DFT results

| Crystal | Space group | Case | Theory | Remark | Result |
|---|---|---|---|---|---|
| β-Si3N4 | P63/m, no. 176 | Ta_i, in its lowest form at each charge | DD-r²SCAN | not checked against measurements | (+2/+1) double donor level above the valence band 3.80 eV; rate of change with pressure of ET − EV for the (+2/+1) level -1 meV/GPa; rate of change with pressure of EC − ET for the (+2/+1) level 15 meV/GPa |
| 4H-SiC | P63mc, no. 186 | F_C, on the quasi-cubic site of C, net spin 0 μB at charge +1 and 1 μB at charge 0 | DD-r²SCAN | - | (+1/0) donor level above the valence band 2.98 eV; (+1/0) donor level below the conduction band 0.52 eV |
| HfO2 | Pca21 | vacancy of Hf, net spin 0 μB at charge 0 and 1 μB at charge -1 | HSE06 | the same atoms are lower as another defect | (0/-1) acceptor level above the valence band 1.61 eV; (0/-1) acceptor level below the conduction band 4.48 eV |
| sinoite (Si2ON2) | - | B_O | G0W0 from r²SCAN + r²SCAN relaxation energies | the host's gap may be too narrow; not converged with the cell's size; not checked against measurements | (+1/0) donor level above the valence band 2.97 eV |
| alpha-Al2O3 | - | C_i, net spin 1 μB at charge -1 and 0 μB at charge -2 | HISS | this method missed its lab check | (-1/-2) double acceptor level above the valence band 6.14 eV; (-1/-2) double acceptor level below the conduction band 3.31 eV |
| Ti on Mo's site beside O on S's site in free-standing monolayer 2H-MoS2 | - | - | HSE06 | such values missed their lab check | (+1/0) donor level above the valence band -0.04 eV; (+1/0) donor level below the conduction band 2.26 eV; vacuum-aligned ε(+1/0) -6.41 eV; (0/-1) acceptor level above the valence band 0.93 eV; (0/-1) acceptor level below the conduction band 1.29 eV; vacuum-aligned ε(0/-1) -5.44 eV |
| P_Se in free-standing puckered monolayer GeSe | - | - | dielectric-dependent range-separated hybrid r²SCAN | such values missed their lab check | (0/-1) acceptor level above the valence band 0.98 eV; (0/-1) acceptor level below the conduction band 1.68 eV; vacuum-aligned ε(0/-1) -4.54 eV |
| cubic diamond (C) | - | Os_C, in its lowest form at each charge | HSE06 | - | (+1/0) donor level above the valence band 0.41 eV; rate of change with pressure of ET − EV for the (+1/0) level 0 meV/GPa; rate of change with pressure of EC − ET for the (+1/0) level 6 meV/GPa |